{"compound": "RbNpS₂", "space_group": "P6₃/mmc", "method": "r²SCAN+rVV10 shifted to the HSE06 gap", "linear absorption coefficient (direct transitions, 589 nm) [per μm]": 23}
{"compound": "Ca(H₂SO₄)₂(HSO₄)₂", "space_group": "P-1", "method": "r²SCAN+rVV10", "one-dimensional rms displacement of Ca atoms at 298 K [Å]": 0.136, "one-dimensional rms displacement of H atoms at 298 K [Å]": 0.205, "one-dimensional rms displacement of S atoms at 298 K [Å]": 0.144, "one-dimensional rms displacement of O atoms at 298 K [Å]": 0.181}
{"compound": "NiRhPd", "space_group": "Cm", "method": "r²SCAN with spin–orbit coupling", "MCA constant [MJ/m³]": 2.17, "magnetic anisotropy ΔE [meV per magnetic atom]": 0.27, "magnetic anisotropy field HK [T]": 8.8, "dimensionless magnetic hardness (κ)": 2.65, "theoretical maximum energy product [kJ/m³]": 77}
{"compound": "TlTm(SO4)2", "space_group": "C2/m", "method": "DFT-HSE06", "remark": "4f levels left out", "calculated SOC-corrected band gap [eV]": 6.41, "calculated lowest direct energy gap with spin–orbit effects [eV]": 6.52}
{"compound": "ZrPdAu₂", "space_group": "Pmmn", "system": "197Au Mössbauer spectroscopy", "method": "DFT-r2SCAN", "Au quadrupole splitting [mm/s]": 0.45, "Vzz at the Au nucleus [×10²¹ V/m²]": 3.71, "ηQ(Au)": 0.98}
{"compound": "Na₃ScPu₂Se₆", "space_group": "C2/m", "method": "DFT-HSE06", "calculated smallest direct band-gap energy Eg,dir [eV]": 2.46}
{"compound": "Y₃PtAu₂In₃", "space_group": "P-62m", "method": "DFT-r2SCAN", "Vzz at the Pt nucleus [×10²¹ V/m²]": 14.8, "ηQ(Pt)": 0.00, "Vzz at the Au nucleus [×10²¹ V/m²]": 26.2, "ηQ(Au)": 0.00}
{"compound": "Na₃FeO₄", "space_group": "P2/c", "method": "DFT-r2SCAN", "mean-field transition temperature TMF [K]": 107, "magnon energy bandwidth [meV]": 16}
{"compound": "MnCoZnGa", "space_group": "I-42m", "method": "r²SCAN with spin–orbit coupling", "MCA constant [MJ/m³]": -0.036, "magnetic anisotropy ΔE [meV per magnetic atom]": -0.0057}
{"compound": "ZrCo₂Al₅", "space_group": "I4/mmm", "method": "DFT-r2SCAN", "spin wave stiffness D [meV Å²]": 492, "exchange stiffness A [pJ/m]": 0.91}
{"compound": "Rb₂InCrBr₆", "space_group": "Fm-3m", "method": "r²SCAN+U+rVV10 shifted to the HSE06 gap", "RI at 589 nm": 0.76}
{"compound": "La7P5S", "space_group": "Cmcm", "method": "r²SCAN+rVV10", "distance between the nearest lanthanum and phosphorus atoms [Å]": 2.84, "distance between the nearest lanthanum and sulfur atoms [Å]": 3.00}
{"compound": "La₅IrGa₂", "space_group": "Pbam", "system": "193Ir Mössbauer spectroscopy", "method": "DFT-r2SCAN", "Ir quadrupole splitting [mm/s]": 5.44, "Vzz at the Ir nucleus [×10²¹ V/m²]": 34.1, "ηQ(Ir)": 0.46}
{"compound": "Sc₆RuPd", "space_group": "I4/mmm", "method": "DFT-r2SCAN", "mean-field transition temperature TMF [K]": 578, "Weiss temperature [K]": 578, "spin wave stiffness D [meV Å²]": 217, "exchange stiffness A [pJ/m]": 1.9}
{"compound": "Ho(OH)₂Cl", "space_group": "P2₁/m", "system": "at T = 300 K", "method": "r²SCAN+rVV10", "κL along c in a single 100 nm grain [W/m·K]": 1.9}
{"compound": "Ca₅AuSn₄", "space_group": "P4/mmm", "method": "DFT-r2SCAN", "Vzz at the Au nucleus [×10²¹ V/m²]": 14.2, "ηQ(Au)": 0.00, "Au quadrupolar coupling magnitude [MHz]": 188, "frequency of the uppermost Au NQR line [MHz]": 93.9}